Relaxed structures from a DFT study of Si on In's site at the P core of the perfect 60° dislocation in InP (F-43m)

They can include metastable forms and reference structures, such as a clean host or a free molecule. Learned potentials proposed many of the starting structures, and made any amorphous part.

The defect in the dipole's cell (In287P288Si, charge +1), relaxed in r2SCAN:
576
Lattice="19.6787 -20.5315 -0.9592 23.5939 20.5315 0.4259 0 0 16.707" pbc="T T T"
P 23.935 -3.856 -0.061
In 19.053 -2.976 -0.065
In 26.347 -2.996 -0.055
P 16.708 -3.876 0.042
P 21.712 -7.258 0.126
P 29.092 -7.203 0.136
In 24.121 -6.418 0.091
P 31.579 -3.574 0.093
P 11.295 -0.57 0.052
P 21.513 -17.534 0.21
In 23.96 -16.655 0.218
P 24.136 -14.094 0.223
In 26.593 -13.298 0.21
P 26.649 -10.704 0.182
In 21.776 -9.818 0.202
In 29.078 -9.819 0.213
In 16.905 -6.416 0.21
In 31.518 -6.232 0.192
In 16.802 -16.674 0.273
P 16.945 -14.119 0.341
In 19.34 -13.238 0.267
P 19.376 -10.682 0.264
In 14.619 -9.838 0.401
P 14.545 -7.307 0.412
In 12.01 -3.024 0.413
In 34.208 -2.891 0.408
P 12.239 -10.699 0.537
In 9.809 -6.576 0.632
P 42.184 -0.464 0.573
In 37.482 0.441 0.616
P 35.008 -0.412 0.693
P 7.402 -7.317 0.763
P 9.759 -4.073 0.773
P 37.998 2.965 0.772
In 5.35 -2.923 0.946
In 33.447 4.072 0.943
In 35.854 7.314 0.892
P 33.439 6.578 1.003
In 8.678 0.394 1.131
In 1.376 0.458 1.084
P 31.092 3.183 1.072
In 31.013 10.694 1.105
P 6.12 -0.463 1.153
P 9.234 2.906 1.185
In 28.659 7.354 1.176
P 28.617 9.88 1.207
In 11.809 3.628 1.293
P 11.778 6.26 1.26
P 26.311 6.421 1.304
In 14.194 7.215 1.325
P 14.21 9.827 1.258
P 21.483 9.811 1.342
In 16.647 10.675 1.326
In 23.88 10.691 1.308
P 23.947 13.249 1.346
P 16.729 13.259 1.327
In 26.338 14.151 1.3
P 16.857 2.957 1.448
In 26.448 3.875 1.358
P 19.114 6.387 1.382
In 21.519 7.249 1.37
In 19.176 14.097 1.366
P 19.414 16.66 1.432
P 26.544 16.702 1.396
In 21.875 17.551 1.433
P 14.896 -0.544 1.483
P 24.108 2.955 1.469
In 19.268 3.823 1.474
In 17.255 0.407 1.626
P 22.16 -0.469 1.724
P 29.325 -0.422 1.716
In 24.525 0.421 1.712
P 20.279 -3.851 2.044
In 22.665 -2.997 2.003
In 31.428 0.857 2.023
P 27.682 -3.811 2.069
In 15.481 -3.006 2.101
In 30.123 -2.898 2.119
P 25.379 -7.261 2.189
In 20.487 -6.403 2.208
In 27.8 -6.39 2.208
P 17.935 -17.566 2.35
In 20.351 -16.661 2.306
P 20.524 -14.103 2.346
In 22.94 -13.233 2.314
P 22.992 -10.67 2.29
P 30.279 -10.726 2.319
In 25.419 -9.838 2.265
P 18.106 -7.272 2.299
P 32.733 -7.162 2.305
In 15.801 -13.226 2.44
In 18.187 -9.819 2.357
P 15.802 -10.687 2.478
In 13.343 -6.45 2.499
In 35.206 -6.386 2.453
P 13.18 -3.921 2.481
P 35.4 -3.807 2.503
In 11.04 -9.885 2.635
In 37.92 -2.988 2.564
P 10.997 -7.372 2.701
P 38.588 -0.482 2.692
In 41.045 0.432 2.668
In 34.057 0.686 2.824
In 6.273 -6.447 2.875
In 8.748 -3.164 2.923
In 36.946 3.931 2.874
P 6.357 -3.913 3.009
P 34.556 3.17 3.009
P 37.008 6.459 2.966
In 32.256 7.383 3.106
P 2.477 -0.432 3.187
In 4.949 0.454 3.216
P 5.482 2.988 3.25
In 29.916 4.048 3.172
P 32.214 9.897 3.177
P 9.5 -0.726 3.292
In 7.988 3.789 3.275
P 8.109 6.371 3.278
P 29.867 6.558 3.251
In 10.57 7.188 3.336
In 13.006 10.746 3.332
In 27.439 10.722 3.309
P 13.142 2.85 3.402
P 15.454 6.374 3.428
In 25.111 7.276 3.396
P 17.862 9.812 3.42
P 25.063 9.827 3.389
In 20.282 10.667 3.432
P 27.472 13.26 3.374
In 22.777 14.114 3.443
In 13.566 0.275 3.472
P 27.647 3.007 3.452
In 15.56 3.79 3.507
In 22.896 3.836 3.545
P 22.733 6.391 3.461
In 17.878 7.236 3.463
P 20.362 13.233 3.453
P 23.011 16.671 3.519
In 25.43 17.591 3.496
P 20.515 2.962 3.581
P 18.528 -0.457 3.761
P 25.76 -0.478 3.835
In 20.909 0.418 3.774
In 28.078 0.495 3.766
P 23.936 -3.859 4.116
In 19.041 -2.975 4.106
In 26.346 -2.997 4.122
P 16.694 -3.874 4.21
P 21.712 -7.259 4.302
P 29.094 -7.194 4.315
In 24.123 -6.423 4.268
P 31.581 -3.568 4.27
P 21.517 -17.533 4.387
In 16.805 -16.677 4.448
In 23.973 -16.659 4.378
P 24.139 -14.094 4.4
In 26.584 -13.264 4.403
In 19.345 -13.241 4.44
P 19.378 -10.684 4.439
P 26.647 -10.68 4.368
In 21.779 -9.819 4.378
In 29.08 -9.806 4.395
In 16.898 -6.414 4.383
In 31.521 -6.225 4.37
P 11.406 -0.63 4.401
P 16.948 -14.122 4.515
In 14.613 -9.828 4.571
P 14.533 -7.295 4.576
In 12.056 -3.079 4.622
In 34.212 -2.888 4.585
P 12.232 -10.688 4.711
In 9.816 -6.606 4.821
P 42.157 -0.465 4.759
In 37.493 0.439 4.791
P 7.405 -7.329 4.943
P 35.017 -0.411 4.868
P 38.001 2.964 4.946
P 9.795 -4.116 4.975
In 5.346 -2.932 5.114
In 33.448 4.074 5.119
In 35.851 7.323 5.067
P 31.092 3.186 5.248
P 33.438 6.581 5.179
P 6.049 -0.451 5.325
In 1.335 0.466 5.276
In 31.011 10.686 5.284
In 8.571 0.4 5.359
P 9.217 2.904 5.371
P 11.776 6.259 5.436
In 28.657 7.351 5.353
P 14.209 9.828 5.435
P 28.615 9.876 5.385
In 11.797 3.619 5.463
In 26.447 3.874 5.535
P 26.309 6.419 5.481
In 14.191 7.215 5.499
In 21.52 7.249 5.547
P 21.484 9.811 5.519
In 16.646 10.675 5.503
In 23.881 10.69 5.484
P 23.946 13.248 5.523
P 16.727 13.259 5.505
In 19.173 14.096 5.544
In 26.337 14.149 5.476
P 16.858 2.958 5.624
P 24.106 2.954 5.646
P 19.116 6.388 5.56
P 19.405 16.659 5.611
P 26.538 16.699 5.574
In 21.862 17.549 5.614
P 14.91 -0.545 5.669
In 19.267 3.824 5.651
In 17.26 0.408 5.813
P 22.156 -0.47 5.899
P 29.325 -0.422 5.893
In 24.522 0.42 5.887
P 20.274 -3.851 6.214
P 27.682 -3.811 6.247
In 22.661 -2.997 6.175
In 31.429 0.857 6.194
In 15.496 -3.001 6.287
In 30.123 -2.898 6.296
P 25.379 -7.26 6.372
In 20.484 -6.402 6.382
In 27.799 -6.39 6.388
P 17.934 -17.566 6.528
In 20.35 -16.661 6.48
P 20.523 -14.103 6.524
In 22.94 -13.234 6.489
P 22.992 -10.67 6.468
P 30.279 -10.727 6.497
In 18.185 -9.819 6.529
In 25.419 -9.837 6.457
P 18.103 -7.271 6.47
P 32.732 -7.162 6.483
In 15.801 -13.224 6.611
P 15.799 -10.683 6.647
In 35.204 -6.386 6.631
In 13.354 -6.47 6.69
P 13.213 -3.947 6.693
P 35.398 -3.807 6.682
In 37.917 -2.987 6.746
In 11.041 -9.89 6.821
P 11.002 -7.378 6.898
P 38.585 -0.482 6.877
In 41.042 0.433 6.861
In 6.277 -6.443 7.048
In 34.058 0.685 6.996
In 36.948 3.93 7.047
In 8.77 -3.164 7.094
P 37.009 6.458 7.136
P 6.374 -3.908 7.176
P 34.557 3.169 7.184
In 29.916 4.048 7.349
In 32.256 7.381 7.285
P 2.455 -0.429 7.37
In 4.914 0.469 7.396
P 5.475 2.994 7.428
P 29.867 6.558 7.428
P 32.215 9.894 7.357
P 9.509 -0.722 7.491
In 7.983 3.798 7.451
P 8.106 6.376 7.46
In 10.569 7.188 7.509
In 13.005 10.745 7.509
In 27.441 10.723 7.486
P 27.476 13.262 7.55
In 13.548 0.267 7.64
P 13.137 2.845 7.571
P 27.646 3.008 7.629
P 15.452 6.371 7.603
P 22.733 6.392 7.638
In 17.876 7.235 7.639
In 25.112 7.277 7.574
P 17.861 9.81 7.596
P 25.065 9.828 7.566
In 20.281 10.666 7.609
P 20.361 13.232 7.63
In 22.776 14.113 7.619
In 15.556 3.786 7.68
In 22.896 3.837 7.723
P 23.006 16.671 7.697
In 25.424 17.59 7.67
P 20.515 2.963 7.758
P 18.534 -0.458 7.944
In 28.078 0.496 7.942
P 25.76 -0.477 8.011
In 20.912 0.419 7.954
P 23.932 -3.855 8.291
In 19.051 -2.976 8.286
In 26.344 -2.996 8.297
In 24.118 -6.417 8.445
P 16.706 -3.877 8.393
P 31.579 -3.573 8.448
In 23.954 -16.654 8.547
P 21.709 -7.258 8.477
P 29.092 -7.203 8.495
In 31.518 -6.231 8.549
P 21.507 -17.532 8.568
In 16.803 -16.673 8.624
P 24.134 -14.094 8.581
In 26.591 -13.295 8.601
In 19.34 -13.238 8.615
P 19.374 -10.682 8.614
P 26.648 -10.702 8.556
In 21.775 -9.818 8.553
In 29.078 -9.818 8.576
In 16.905 -6.416 8.561
P 11.403 -0.618 8.63
P 16.944 -14.118 8.69
In 14.62 -9.839 8.752
P 14.545 -7.307 8.764
In 12.068 -3.069 8.807
In 34.208 -2.89 8.763
P 12.241 -10.704 8.885
P 42.17 -0.464 8.948
In 9.816 -6.586 9.008
P 35.01 -0.411 9.046
In 37.484 0.441 8.97
P 7.408 -7.321 9.12
P 37.999 2.965 9.123
P 9.798 -4.087 9.172
In 35.855 7.31 9.242
In 5.344 -2.933 9.27
In 33.448 4.07 9.296
P 31.092 3.182 9.424
P 33.439 6.576 9.356
P 6.044 -0.451 9.491
In 8.55 0.397 9.543
In 1.355 0.464 9.477
P 9.211 2.893 9.545
In 28.659 7.354 9.53
In 31.015 10.691 9.461
In 11.793 3.614 9.629
P 11.772 6.252 9.61
P 14.207 9.823 9.612
P 28.618 9.88 9.562
In 26.339 14.15 9.649
In 26.448 3.876 9.712
P 19.113 6.386 9.737
P 26.311 6.422 9.658
In 14.188 7.209 9.674
In 21.518 7.248 9.724
P 21.483 9.811 9.696
In 16.644 10.672 9.679
In 23.88 10.691 9.661
P 23.947 13.249 9.699
P 16.726 13.257 9.682
In 19.173 14.095 9.722
P 26.539 16.701 9.746
P 14.905 -0.556 9.845
P 16.854 2.952 9.799
P 24.108 2.956 9.823
In 19.264 3.821 9.827
P 19.408 16.659 9.791
In 21.867 17.551 9.796
In 17.255 0.402 9.992
P 22.16 -0.468 10.077
P 29.323 -0.423 10.069
In 24.526 0.422 10.065
P 20.28 -3.851 10.395
P 27.68 -3.812 10.423
In 22.665 -2.995 10.355
In 31.426 0.855 10.374
P 25.375 -7.258 10.546
In 15.505 -3.006 10.468
In 30.121 -2.9 10.473
P 22.988 -10.669 10.644
In 25.414 -9.833 10.628
In 20.487 -6.403 10.56
In 27.797 -6.391 10.564
P 17.929 -17.563 10.705
In 20.344 -16.654 10.66
P 20.516 -14.098 10.7
In 22.932 -13.233 10.667
P 30.274 -10.752 10.677
In 18.186 -9.82 10.708
P 18.106 -7.272 10.65
P 32.729 -7.174 10.66
In 15.801 -13.227 10.791
P 15.802 -10.688 10.829
In 35.201 -6.392 10.808
In 13.36 -6.472 10.869
P 13.218 -3.947 10.876
P 35.395 -3.811 10.859
In 37.914 -2.989 10.923
In 11.047 -9.909 10.99
In 41.033 0.435 11.037
P 11.015 -7.399 11.059
P 38.579 -0.482 11.053
In 6.281 -6.444 11.227
In 34.055 0.684 11.176
In 36.947 3.929 11.226
P 6.376 -3.896 11.337
In 8.764 -3.139 11.289
P 37.008 6.457 11.318
P 34.556 3.168 11.362
In 29.917 4.047 11.525
In 32.256 7.378 11.46
P 32.216 9.891 11.532
P 2.508 -0.43 11.569
In 4.979 0.476 11.586
P 5.446 3 11.604
In 7.962 3.708 11.64
P 29.867 6.556 11.604
P 13.136 2.838 11.737
P 8.108 6.304 11.659
In 10.56 7.155 11.691
In 25.113 7.28 11.75
P 25.066 9.831 11.742
In 12.999 10.73 11.687
In 27.443 10.727 11.662
P 27.478 13.268 11.725
P 9.487 -0.635 11.794
In 13.555 0.273 11.814
P 27.647 3.007 11.805
P 15.448 6.364 11.779
P 22.735 6.393 11.814
In 17.874 7.232 11.817
P 17.859 9.808 11.773
In 20.28 10.666 11.786
P 20.363 13.233 11.807
In 22.78 14.115 11.796
P 20.517 2.963 11.933
In 15.562 3.783 11.859
In 22.898 3.838 11.899
P 23.019 16.674 11.876
In 25.44 17.592 11.851
P 18.539 -0.46 12.118
In 20.916 0.42 12.13
In 28.078 0.495 12.119
P 25.76 -0.477 12.188
P 23.935 -3.855 12.469
In 19.055 -2.976 12.465
In 26.346 -2.996 12.475
In 24.119 -6.417 12.622
P 16.711 -3.878 12.574
P 31.578 -3.575 12.624
P 21.502 -17.529 12.745
In 23.948 -16.652 12.74
P 26.644 -10.697 12.722
In 21.775 -9.818 12.731
In 29.077 -9.819 12.748
P 21.711 -7.258 12.655
P 29.091 -7.204 12.669
In 16.907 -6.418 12.741
In 31.517 -6.233 12.724
In 16.802 -16.674 12.803
P 24.13 -14.092 12.756
In 26.583 -13.284 12.76
In 19.338 -13.237 12.795
P 19.375 -10.681 12.793
P 11.417 -0.608 12.844
P 16.944 -14.12 12.87
In 14.619 -9.839 12.931
P 14.547 -7.307 12.945
In 34.207 -2.892 12.94
In 12.063 -3.078 12.986
P 12.239 -10.7 13.068
P 42.167 -0.462 13.118
In 37.481 0.441 13.147
In 9.824 -6.631 13.162
P 35.007 -0.413 13.224
P 7.406 -7.327 13.296
P 9.81 -4.137 13.309
P 37.998 2.964 13.302
In 5.411 -2.921 13.448
In 35.855 7.313 13.422
In 33.448 4.071 13.473
P 33.439 6.577 13.534
In 1.348 0.466 13.646
P 31.092 3.184 13.602
In 31.012 10.684 13.636
P 6.3 -0.368 13.67
Si 8.589 0.291 13.661
P 9.134 2.591 13.712
In 28.659 7.351 13.706
P 28.615 9.877 13.738
In 11.796 3.523 13.818
P 11.748 6.185 13.789
P 26.31 6.42 13.834
P 14.198 9.799 13.789
In 23.885 10.697 13.837
In 26.351 14.165 13.825
In 26.448 3.875 13.888
P 19.116 6.388 13.913
In 14.172 7.176 13.852
In 21.521 7.252 13.9
P 21.487 9.814 13.872
In 16.636 10.661 13.856
P 16.723 13.248 13.858
P 23.957 13.257 13.875
In 19.17 14.092 13.898
P 26.579 16.724 13.919
P 14.91 -0.552 14.017
P 16.86 2.953 13.976
P 24.108 2.955 13.999
In 19.27 3.823 14.003
P 19.408 16.657 13.966
In 21.868 17.55 13.971
P 29.324 -0.423 14.246
In 17.263 0.402 14.164
In 24.526 0.422 14.242
P 22.161 -0.469 14.254
In 22.666 -2.995 14.533
P 20.282 -3.851 14.574
P 27.681 -3.812 14.599
In 15.502 -3.004 14.643
In 30.122 -2.899 14.649
In 31.426 0.857 14.552
P 25.377 -7.259 14.721
In 20.489 -6.403 14.738
In 27.798 -6.391 14.739
In 20.344 -16.654 14.841
In 22.933 -13.233 14.846
P 30.275 -10.75 14.846
P 22.989 -10.669 14.821
In 25.415 -9.834 14.802
P 18.108 -7.273 14.829
P 32.73 -7.173 14.835
P 17.93 -17.564 14.883
P 20.517 -14.098 14.879
In 18.186 -9.82 14.887
In 15.801 -13.227 14.97
P 15.803 -10.688 15.007
In 13.356 -6.47 15.046
In 35.202 -6.392 14.983
P 35.396 -3.811 15.035
P 13.214 -3.943 15.055
In 37.915 -2.989 15.098
In 11.044 -9.897 15.173
P 11.007 -7.385 15.245
P 38.579 -0.482 15.228
In 41.033 0.435 15.21
In 6.264 -6.452 15.398
In 8.732 -3.197 15.386
In 34.054 0.685 15.354
In 36.947 3.929 15.404
P 6.342 -3.91 15.535
P 34.556 3.169 15.539
P 37.008 6.457 15.496
P 9.383 -0.695 15.594
In 32.257 7.38 15.638
P 2.545 -0.43 15.698
In 29.917 4.048 15.703
P 32.215 9.894 15.709
In 5.032 0.467 15.766
P 5.456 3 15.788
In 7.968 3.705 15.79
P 8.112 6.304 15.788
P 29.867 6.558 15.781
In 27.438 10.72 15.838
P 13.147 2.841 15.941
In 10.563 7.158 15.859
In 25.112 7.277 15.926
P 17.861 9.81 15.949
P 25.062 9.827 15.919
In 13 10.732 15.86
P 27.466 13.26 15.903
In 13.572 0.276 15.995
P 27.647 3.008 15.982
In 15.57 3.79 16.033
P 15.451 6.369 15.958
P 22.733 6.392 15.991
In 17.877 7.235 15.991
In 20.283 10.668 15.961
P 20.366 13.235 15.981
In 22.783 14.117 15.97
P 23.029 16.675 16.045
In 25.453 17.596 16.018
P 20.516 2.963 16.111
In 22.897 3.837 16.076
P 18.537 -0.459 16.294
In 20.915 0.42 16.307
In 28.079 0.495 16.297
P 25.761 -0.477 16.365
